1. O vacancy in the vicinity of the a-In3GaZn2O8/a-Al2O3 interface, 0.6 Å into the amorphous In3GaZn2O8 from interface 2: HSE06 (remark: one site in one model; one charge is only metastable; the glass itself may hold the carrier; this method missed its lab check) transition level above valence band of amorphous In3GaZn2O8 (+1/0) 2.29 eV
2. substitutional W on an In site near the amorphous HfO2/amorphous In3GaZn2O8 interface, 1.3 Å into the amorphous In3GaZn2O8 from interface 1: HISS (remark: one site in one model; one charge is only metastable; the glass itself may hold the carrier; includes a wider rearrangement of the stack; the same calculation in HSE06 missed its lab check) transition level above valence band of amorphous In3GaZn2O8 (+2/+1) 3.23 eV